DFT (LDA) run on Ag1 Co1 Ga1 S1 Se2 (P1) (remark: not the ground state) finished: density of states within about 0.4 eV of the Fermi level = 0.672 states/eV per atom, spin polarisation near the Fermi level = -57.48 %, largest spin moment on one atom = 2.074 μB
DFT-PBEsol run on Sr3SSe2 (P-3m1), -0.5% uniaxial strain along [1-100] finished: computed band gap = 2.04 eV
PET-OMAD-S (machine-learned potential) run on ordered Mo0.625W0.375 (P4/mmm) finished: energy of formation = 0.00 eV per atom
DFT-PBEsol run on N3 Na1 (R-3m) finished: lowest optical phonon at the zone centre (negative if imaginary) = 126.6 cm⁻¹, mean electronic relative permittivity = 2.347, long-wavelength refractive index (mean over directions) = 1.532, birefringence (extraordinary less ordinary index) = 0.430 [experiment: electronic permittivity = 2.2, refractive index = 1.38 (in the basal plane), size of the birefringence = 0.36 (at 589 nm)]
r2SCAN+rVV10 run on As1 F6 Fe1 (R-3) (remark: not the ground state) finished: mean electron mass = 2.00 electron masses
BLYP run on Ag1 S3 Sb1 (Cmcm) (remark: doubtful: it includes the strain energy of another functional's geometry) finished: energy of formation = 0.04 eV per atom
rVV10 run on S3 Se3 Sn2 V1 (R3) finished: density of states within about 0.2 eV of the Fermi level = 0.310 states/eV per atom
DFT-PBEsol run on AlAsO4 (I-4) finished: energy of formation = -1.96 eV per atom [experiment: AlAsO4 (P3121): formation enthalpy = -1431.1 kJ/mol (298.15 K)]